Calculated properties

* AlN(0001), with NH2 on three in four of the top Al atoms and NH3 on the rest, carrying the product of N-H* + RuCp2 → N-Ru(C5H5)* + CpH, reaction Ru(C5H5)* + H2 → RuH* + CpH, cell footprint 1.00 nm²: HSE06-D3(BJ)//r2SCAN+rVV10 (remark: not checked against measurements; the polar slab has an unscreened field; the reference surface relaxed to a lower form) adsorbed-product state energy with respect to the isolated reactants 0.98 eV
* bare (111) face of platinum, reaction C4H7O* + H2O → butanal + OH* at a full inhibitor layer of butanal (bound by butanal → C4H7O* + ½ H2; 5.4 per nm²), cell footprint 1.67 nm²: rev-vdW-DF2//r2SCAN+rVV10 (remark: r2SCAN+rVV10 missed its lab check on layers' densities and losses; other bonds change too) reaction energy from the separated reactants to the separated products 1.75 eV, byproduct desorption energy, E_des 0.77 eV
* bare (110) face of tungsten, reaction SiMe2(tBu)(NMe2) → SiMe2(tBu)* + NMe2* (SiMe2(tBu)(NMe2) = (tert-butyl)(dimethylamino)dimethylsilane), cell footprint 1.13 nm²: r2SCAN+rVV10 (remark: not checked against measurements) adsorbed-product state energy with respect to the isolated reactants -2.48 eV
* monoclinic HfO2(-111) hydroxylated to 2.3 OH/nm² at terminal sites and 2.3 OH/nm² at bridging sites, reaction O-H* + MoO2Cl2 → O-MoO2Cl* + HCl at a full inhibitor layer of butanethiol (bound by BuSH + OH* → C4H9S* + H2O; 3.8 per nm²), less one molecule per cell,, cell footprint 1.31 nm²: r2SCAN+rVV10 (remark: not checked against measurements) reaction energy from the separated reactants to the separated products -0.04 eV
* β-Si3N4(0001) surface terminated with 6.0 Si-H and 6.0 NH groups per nm², reaction Si-H* + RuCp2 → Si-Ru(C5H5)* + CpH (RuCp2 = bis(cyclopentadienyl)ruthenium), cell footprint 1.50 nm²: rev-vdW-DF2//r2SCAN+rVV10 (remark: not checked against measurements) adsorbed-product state energy with respect to the isolated reactants 1.46 eV, reaction energy from the separated reactants to the separated products 1.91 eV, byproduct desorption energy, E_des 0.44 eV
* Si(110) at 1 ML H coverage (one H on every top-layer Si), reaction MoCl5 → MoCl5* (in which the surface's Si-Si bond parts), cell footprint 1.25 nm²: optB88-vdW//r2SCAN+rVV10 (remark: not checked against measurements) adsorbed-product state energy with respect to the isolated reactants 0.07 eV
* TiN(111) capped by 1 ML O in the next-layer N positions, with one in three O bearing H, reaction O-H* + Hf(OtBu)4 → O-Hf(OtBu)3* + tBuOH (Hf(OtBu)4 = tetrakis(tert-butoxo)hafnium), cell footprint 1.62 nm²: rev-vdW-DF2//r2SCAN+rVV10 (remark: not checked against measurements) reaction energy from the separated reactants to the separated products -1.35 eV
* bare (100) face of TiC, reaction Ru(tmm)(CO)3 → Ru(tmm)(CO)2* + CO* (Ru(tmm)(CO)3 = tricarbonyl(trimethylenemethane)ruthenium), cell footprint 1.21 nm²: RPBE//r2SCAN+rVV10 (remark: not checked against measurements) reaction energy with the products still adsorbed and the surface annealed, referenced to the separated reactants 1.18 eV